DFT results

At the G0W0@r2SCAN, with spin-orbit coupling where it matters, averaged at 300 K, over all directions level, SbI2Cl (P-1) (start: r²SCAN, carriers: both) shows a mean electron mass by G0W0 of 1.08 mₑ and a mean hole mass by G0W0 of 1.33 mₑ.